DFT results

C18H10Cl2CuN4 in P-1 was studied in r2SCAN+rVV10, where its average atomic basin volume of copper from Bader analysis equals 11.6 Å³, its average atomic basin volume of carbon from Bader analysis equals 9.6 Å³, its average atomic basin volume of nitrogen from Bader analysis equals 14.4 Å³, its average atomic basin volume of hydrogen from Bader analysis equals 6.5 Å³ and its average atomic basin volume of chlorine from Bader analysis equals 29.1 Å³.

Within r2SCAN, YMgGa4 in P-6m2 is found to have a partial DOS of Y 4d states at E_F per eV and Y atom of 0.42, a partial DOS of Ga 4s states at E_F per eV and Ga atom of 0.073 and a partial DOS of Ga 4p states at E_F per eV and Ga atom of 0.17.

Within r2SCAN, Ti2Rh3Zn2 in C2/m is found to have an imaginary part of the dielectric constant due to interband transitions at 3 eV of 27 and an imaginary part of the dielectric constant due to interband transitions at 5 eV of 9.9.

Within HSE06, Hf2ZrN4 in Cmcm is found to have a calculated smallest valence-to-conduction band separation at the same k-point of 1.00 eV, a calculated E_g (with SOC) of 0.74 eV and a calculated spin-orbit-corrected direct band-gap energy of 1.00 eV.

CsNiIrF6 in Imma was studied in r2SCAN+U, where its average atomic basin volume of cesium from Bader analysis equals 36.7 Å³, its average atomic basin volume of nickel from Bader analysis equals 8.7 Å³, its average atomic basin volume of iridium from Bader analysis equals 14.2 Å³ and its average atomic basin volume of fluorine from Bader analysis equals 13.5 Å³.

Within r2SCAN+rVV10, YAuGeTe3 in Cmcm is found to have a total DOS at the Fermi energy calculated with SOC of 0.13 per eV per atom.

Within r2SCAN+U, orthorhombic lutetium chromite is found to have an incompressibility of 214 GPa.

TlLa5Te4 in I4/m was studied in r2SCAN+rVV10, where its partial DOS of Tl 6s states at E_F per eV and Tl atom equals 0.004, its partial DOS of Tl 6p states at E_F per eV and Tl atom equals 0.39, its partial DOS of La 5d states at E_F per eV and La atom equals 0.61, its partial DOS of La 4f states at E_F per eV and La atom equals 0.13, its partial DOS of Te 5s states at E_F per eV and Te atom equals 0.004 and its partial DOS of Te 5p states at E_F per eV and Te atom equals 0.060.